Compound & Space group & Functional & Remark & Energy of formation [eV/atom] \\
\hline
Sr6Bi3I2Br & C2/m, monoclinic & PBEsol & - & -1.36 \\
MgY3N & Pm-3m, cubic & LDA & - & -0.89 \\
ordered CdS0.75Te0.25 & Cmmm, orthorhombic & LDA & - & -0.46 \\
HfTa5C6 & P-3m1 & PET-OMat-S (machine-learned potential) & - & -0.72 \\
Ta3W2Mo & Cmmm & HSE06 & - & -0.16 \\
ScSb3Se4Te2 & Cm & r²SCAN+D3(BJ) & - & -0.60 \\
YBr2Cl & P1 & r²SCAN & doubtful: it includes the strain energy of another functional's geometry & -2.41 \\
PbMgS2 & C2/m, monoclinic & r²SCAN+rVV10+SOC & doubtful: it includes the strain energy of another functional's geometry & -1.12 \\